First-principles data

Calculations on a Si dangling bond (backed by three C) near the interface of SiO2 on 4H-SiC(11-20) (0.8 Å into the 4H-SiC from interface 2, total charge +1, reaction: Si-H + H on an anion → bare Si + H2) with HISS + transition-state theory with a kT/h prefactor (remark: one path at one site in one model; the H2 is bound to the site; the same calculation in HSE06 missed its lab check) yield an order of magnitude, log10(k/s⁻¹), of the forward rate with zero-point vibrational energy correction at 125 °C of 0.0, an order of magnitude, log10(k/s⁻¹), of the forward rate with zero-point vibrational energy correction at 400 °C of 5.5, a common logarithm of the zero-point-corrected back-reaction rate in s⁻¹ at 125 °C of 10.7 and a common logarithm of the zero-point-corrected back-reaction rate in s⁻¹ at 400 °C of 11.8.
With r²SCAN+rVV10 + transition-state theory with a kT/h prefactor, we obtain for a Si DB with three O nearest neighbours near the Si(001)/SiO2 interface (model #2) (2.6 Å into the amorphous SiO2 from interface 1, total charge 0, reaction: Si-H + NH3 → Si-NH2 + H2) (remark: one path at one site in one model; not checked against measurements) an order of magnitude, log10(k/s⁻¹), of the forward rate with zero-point vibrational energy correction at 125 °C of -12.3, an order of magnitude, log10(k/s⁻¹), of the forward rate with zero-point vibrational energy correction at 400 °C of -1.8, a common logarithm of the zero-point-corrected back-reaction rate in s⁻¹ at 125 °C of -17.7 and a common logarithm of the zero-point-corrected back-reaction rate in s⁻¹ at 400 °C of -4.9.